Calculated properties

| crystal | space group | system | theory | remark | result |
|---|---|---|---|---|---|
| the gas-phase abstraction Si(CH3)4 + NH2 → Si(CH2)(CH3)3 + NH3 | - | - | CCSD(T)//ωB97X-D3(BJ) | - | reaction enthalpy at 298 K -24.0 kJ/mol |
| MoC | P-6m2 | diffusion of interstitial cadmium | r²SCAN | - | Bader charge of Cd (at the transition state) 0.10 e; magnetic moment of Cd (at the transition state) 0 μB; relaxation volume (at the transition state) 23.5 Å³; shortest Cd-C distance (at the transition state) 2.09 Å; shortest Cd-Mo distance (at the transition state) 2.34 Å |
| CH2CCH2 adsorbed on Si-terminated IrSi(011) (axes b < a < c) precovered with 15.3 Si per nm² | - | 1.57 nm² cell | RPBE//rev-vdW-DF2 | the same calculation in rev-vdW-DF2 missed its lab check on clean surfaces; the surface itself rearranges; the layer is metastable | adsorption energy (negative if bound) -1.39 eV; change in adsorption energy from the clean surface (positive if weaker) -0.46 eV |
| zinc blende GaN with Be on 25% of the cation sites and Sn on 25% of the cation sites | - | stress-free, one quasi-random Ga24Be12Sn12N48 cell | GGA-PBEsol | not checked against measurements | lattice constant a 4.481 Å |
| bilayer of GaSe-type GaInSe2 (Se-Ga-In-Se from the bottom) on SnSe2 in AbC AccA stacking | - | registry given bottom first, anions in caps, strained to a shared lattice constant a | r²SCAN+rVV10 | not checked against measurements | valence band maximum relative to the vacuum above (at 0.25 of the way from Γ to K) -6.238 eV; share of the valence band maximum on layer 1 from the bottom 15 %; share of the valence band maximum on layer 2 from the bottom 85 %; conduction band minimum relative to the vacuum above (at M) -5.477 eV; share of the conduction band minimum on layer 1 from the bottom 96 %; share of the conduction band minimum on layer 2 from the bottom 4 % |
| sapphire (Al2O3) | - | molybdenum replacing aluminum (MoAl), charge 0, spin 3/2, about C3 symmetry, nucleus: Al with 6 O at 1.84 to 2.02 Å, 2.7 Å from the atom with the most spin | PBEsol on HSE06 geometries | the isotropic part lacks core polarization | isotropic ²⁷Al hyperfine coupling a -1.00 MHz; axial ²⁷Al hyperfine coupling b (A∥ = a + 2b) 0.74 MHz |
| P substituting for Al at the coincidence interface of Al-terminated θ-CuAl2(001) with Ta-terminated WC-type TaN(0001) | - | one solute atom per 1.08 nm², matched at 3:15 surface cells, rotated by 15°, TaN strained by 0.1% and -3.7% | r²SCAN | not checked against measurements; an idealized interface, with no sites tried inside the TaN; may depend strongly on the coverage; the host has moments that may be an artifact; the conductor would break within itself first; the fracture surfaces are metastable | free-surface segregation energy from a substitutional site in bulk CuAl2 (negative if bound) (solute on the CuAl2 fracture surface) -2.01 eV |
| amorphous GeS2 | - | reaction S-S + CH3OH → S-OCH3 + H-S of one molecule with one S-S bond, at one 2.06 Å bond picked for a low transition state, with the attacked S bonded to 1 S and 1 Ge, and the leaving S to 1 S and 1 Ge at an angle of 93° to the bond | r²SCAN+rVV10 | this method missed its lab check on reaction energies; a learned potential made the glass | free energy of reaction (each gas at 1 bar, 25 °C) 1.18 eV; free energy of reaction (each gas at 1 bar, 400 °C) 1.81 eV; free energy of reaction (each gas at 1 bar, 900 °C) 2.59 eV |
| polar orthorhombic (Pca21) Hf0.5Zr0.5O2 with Ti on 12.5% of the cation sites | - | clamped to the polar phase's (111) plane at 0% biaxial strain, in its own lowest orientation, one quasi-random Hf14Zr14Ti4O64 cell | r²SCAN+rVV10 | - | effective coordination number of O 3.3; mean bond length of O 2.113 Å |
| amorphous Zn2SiO4 | - | reaction Si-O + HCl → Si-Cl + H-O of one molecule with one Si-O bond, at one 1.61 Å bond picked as typical, with the attacked Si bonded to 4 O, and the leaving O to 1 Si and 2 Zn at angles of 108° and 143° to the bond | r²SCAN on r²SCAN+rVV10 geometries | the same calculation in r2SCAN+rVV10 missed its lab check on reaction energies; a learned potential made the glass; other bonds change too; the search is unsure in glasses with a metal; the molecule falls apart with no barrier; the attacked bond doesn't fully break; includes a lasting rearrangement of the glass | reaction energy (from the free gas and the empty glass, negative if favourable) 1.27 eV |
| normal Si-Si bond near the interface between SiO2 and Si0.5Ge0.5(001) strained to the Si lattice constant | - | 1.6 Å into the Si0.5Ge0.5 from interface 1, total charge 0, reaction: Si-Si + HCl → Si-Cl + H-Si | r²SCAN | one path at one site in one model; not checked against measurements | reaction energy (final less initial state) 0.50 eV |
| isolated Au(ads) on biaxially strained Ir(111) (ε = −3%, compressive) | - | - | transition-state theory on PBEsol with r²SCAN+rVV10's prefactor | not checked against measurements | rate per path of hopping in the easiest direction (25 °C) 3.1e+09 s⁻¹; rate per path of hopping in the easiest direction (100 °C) 1e+10 s⁻¹; rate per path of hopping in the easiest direction (250 °C) 4e+10 s⁻¹ |
| OsAl | Pm-3m | V on Al's site, rich limits set by the pure elements or spontaneous vacancies, ignoring other compounds | PBEsol on r²SCAN geometries | not checked against measurements | solution energy (Os-rich, V from bulk V) -1.06 eV; solution energy (Al-rich, V from bulk V) -0.35 eV |
| monoclinic Ga2O3 | - | pair made of a gallium vacancy defect and indium replacing gallium (VGa–InGa), charge -2, spin 1/2, on the Ga site with 4 O at a mean 1.84 Å and the Ga site with 6 O at a mean 2.00 Å, about Cs symmetry, nucleus: Ga with 6 O at 1.87 to 2.19 Å, part of the defect, 6.53 Å from the atom with the most spin | HSE | the isotropic part lacks core polarization | principal ⁶⁹Ga hyperfine value (smallest in size) -0.45 MHz; principal ⁶⁹Ga hyperfine value (middle in size) -0.65 MHz; principal ⁶⁹Ga hyperfine value (largest in size) -0.70 MHz |
| O vacancy with added F near the amorphous HfO2/amorphous SiO2 interface | - | depth in a-SiO2 = 5.5 Å, relative to interface 1 | r²SCAN | one site in one model; a metastable level in HSE06; the same calculation in HSE06 missed its lab check | transition level above valence band of amorphous HfO2 (+1/0) 3.68 eV; transition level above valence band of amorphous HfO2 (0/-1) 2.94 eV |
| reaction chd* → cyclo[CH2CHCHCHCHCH]* + H* on Ru(0001) precovered with 11.8 H per nm² | - | 1.02 nm² cell, chd: 1,3-cyclohexadiene | harmonic transition-state theory on rev-vdW-DF2 | this method missed its lab check on clean surfaces' barriers; any barrier to entering the layer is left out; may be too fast, as any rise to the separated fragments isn't counted | log10 of the reaction probability per collision from the gas (300 °C, if the layer doesn't block it) 0.0 |
| tungstenite (WS2) | P6_3/mmc | pair made of carbon replacing sulfur and carbon replacing sulfur (CS–CS), 2H polytype, at the measured lattice, charge -1, D3h symmetry, local vibrational mode: the highest of 5, shared by the defect's C and C, 2-fold degenerate | r²SCAN | - | isotope shift of the harmonic wavenumber (¹³C in place of ¹²C at both of the defect's C) -26.9 cm-1 |
| adatom on W(110) | - | reaction W(CO)5* → W(CO)5(g) at the added W atom (originally bonded to 4 W), lateral cell area of 1.77 nm² | r²SCAN+rVV10 | not checked against measurements; a state may be metastable | desorption energy of the etch product 6.57 eV |
| I(ads) on tetragonal MoSi2(112) with Si termination and 6.5 Br(ads) per nm² already present | - | simulation cell of 1.24 nm² in the surface plane | r²SCAN+rVV10//rev-vdW-DF2 | the same calculation in rev-vdW-DF2 missed its lab check on clean surfaces; the surface itself rearranges; the layer has a lower arrangement that the search missed | adsorption energy (negative if bound) -2.31 eV; change in adsorption energy from the clean surface (positive if weaker) 0.48 eV |
| tetragonal SrTiO3 | I4/mcm | Na on Sr's site next to Na on Sr's site, charge -1, spin 1/2, about C1 symmetry, nucleus: Na with 11 O at 2.60 to 2.97 Å, part of the defect, 6.19 Å from the atom with the most spin | DD-PBE0 on HSE06 geometries | this charge is never the stable one; some of the distortion may be the host's own | quadrupole coupling eQVzz/h of ²³Na 0.43 MHz; net spin on the atom (in its Voronoi cell) 0.000 electrons |
| amorphous indium-zinc oxide (5:1 In:Zn) | - | In atom (neighbours O at 2.11, 2.12, 2.13, 2.24, 2.26 and 2.34 Å; nearest metal Zn at 2.94 Å; 2.69 Å from the defect) at interstitial H (charge +1; as a hydroxyl; nearest metals Zn at 2.5 Å, Zn at 2.5 Å, In at 2.7 Å, In at 2.7 Å and In at 2.8 Å) | r²SCAN ΔSCF | not checked against measurements; a learned potential made the glass; without the cell's charged background, about 0.2 eV higher per unit of positive charge | core-level In 3d binding-energy shift (relative to its element's mean in the defect-free film) -0.19 eV |
| MgO | Fm-3m | cleavage on the (211) plane, cut between atomic planes 0.86 Å apart, with Mg and O outermost on both sides | r²SCAN+rVV10 on r²SCAN geometries | not checked against measurements; the clean faces are a reconstruction, which may need heat to form | relaxed work of separation (both faces together, in the 1×1 cell) 6.67 J/m² |
| perovskite CaTiO3 with 1 Bi for Ca and 1 Na for Ca in 8 formula units | - | lowest arrangement found, stress-free, space group Pm, pseudocubic axes a ≤ b ≤ c, single domain at 0 K and fixed strain | r²SCAN+rVV10 with PBEsol's Born charges and ε∞ | this method missed its lab check; the perovskite cell's tilts and polarity may come from its cation order; the cell is polar, so this may be a frozen ferroelectric's response; r2SCAN+rVV10 overestimates undoped CaTiO3's permittivity | permittivity between fields of ±1 MV/cm (along a) 192; polarization induced by 1 MV/cm (along a) 16.89 μC/cm²; energy density stored at 1 MV/cm (along a) 6.73 J/cm³ |
| wurtzite GaN | - | pair made of zinc replacing gallium and magnesium replacing gallium (ZnGa–MgGa), charge state 0, S = 1, approximately Cs symmetry | PBEsol on HSE06 geometries | probably depends on the cell's size; not a gapped ground state in this method | net spin on all the Ga atoms 0.01 electrons; net spin on all the Mg atoms 0.01 electrons; net spin on all the N atoms 1.92 electrons; net spin on all the Zn atoms 0.06 electrons |